Crystal	Case	Method	Remark	E_seg,min (bulk interstitial reference in Al3Sc, negative = bound) [eV]
oxygen interstitial at the coincident-site interface joining Al3Sc(111) to the Ta-terminated WC-type TaN(0001) face	one solute atom per 0.87 nm², with TaN strained -1.6% and -1.6% to fit a 1:4 surface-cell match at 0° rotation	r²SCAN	not checked against measurements; an idealized interface, with no sites tried inside the TaN	-0.21